DFT results

## CH$_3$CH(CH$_3$)OH on F-precovered Rh(111) (9.9 F/nm²), surface cell area 1.01 nm²
rev-vdW-DF2 results
net charge of the adsorbed species by Bader analysis: 0.35 e
adsorption-induced work function shift Δφ: -1.30 eV
ω$_{max}$ of the adsorbate (harmonic): 3079 cm^-1